Computed values

We ran r2SCAN on Au₃PdPt₂ (space group No. 164) (remark: doubtful) and found that its ΔE_mix vs. P3̄m1 PtPd₂ and P3̄m1 PtAu₂ is -31.32 meV/atom.